{"compound": "(100) CuSn2GaO4 surface", "space_group": "C2/m", "system": "11.3 Å thick film", "method": "PBEsol", "VBM depth below vacuum [eV]": 4.59}
{"compound": "(010) HfSiC2 surface", "space_group": "Pmc21", "system": "12.4 Å thick film", "method": "HSE06", "VBM depth below vacuum [eV]": 3.96}
{"compound": "Sb2SeTe2", "space_group": "C2/m", "system": "atomically thin sheet, 1 layer thick", "method": "r2SCAN+D3(BJ)", "VBM depth below vacuum [eV]": 5.25}
{"compound": "(100) B2NP surface", "space_group": "Pmn21", "system": "12.9 Å thick film", "method": "r2SCAN", "VBM depth below vacuum [eV]": 5.18}
{"compound": "CrTe2I", "space_group": "C2/m", "system": "atomically thin sheet, 1 layer thick", "method": "LDA", "VBM depth below vacuum [eV]": 5.33}
{"compound": "VSnPtSe6", "space_group": "Cm", "system": "atomically thin sheet, 1 layer thick", "method": "HSE06+D3(BJ)", "remark": "doubtful", "VBM depth below vacuum [eV]": 5.76}
{"compound": "palladium selenite", "system": "atomically thin sheet", "method": "HSE03", "VBM depth below vacuum [eV]": 5.87}
{"compound": "(110) Cu2HfSe3 surface", "space_group": "C2/m", "system": "11.2 Å thick film", "method": "HLE16", "VBM depth below vacuum [eV]": 6.82}
{"compound": "SrZnO2", "space_group": "P3121", "system": "(10-10) surface, 6.5 Å film", "method": "HSE06", "VBM depth below vacuum [eV]": 5.17}
{"compound": "(100) InGa4P4Sb surface", "space_group": "Imm2", "system": "4.0 Å thick film", "method": "HSE06", "VBM depth below vacuum [eV]": 5.86}
{"compound": "WMoVSe6", "system": "Mo_Se[0] (next to 2 Mo and 1 W) in a sheet, 27-atom supercell", "method": "r2SCAN+rVV10", "remark": "doubtful", "VBM depth below vacuum [eV]": 4.85}
{"compound": "(001) alpha-gallium dibromide surface", "system": "10.0 Å thick film", "method": "HSE06", "VBM depth below vacuum [eV]": 7.26}
{"compound": "Ba2TlPCl2", "space_group": "P-6m2", "system": "(11-20) surface, 8.9 Å film", "method": "PBE0@PBE", "VBM depth below vacuum [eV]": 3.59}
{"compound": "(110) Pb2Ti3O8 surface", "space_group": "C2/m", "system": "5.3 Å thick film", "method": "PBEsol", "VBM depth below vacuum [eV]": 5.62}
{"compound": "Sn4GeS4Se6", "space_group": "Cm", "system": "sheet, 1 layer", "method": "rVV10", "VBM depth below vacuum [eV]": 6.18}
{"compound": "(11-20) InAlPSb surface", "space_group": "P3m1", "system": "8.5 Å thick film", "method": "PBEsol", "VBM depth below vacuum [eV]": 5.00}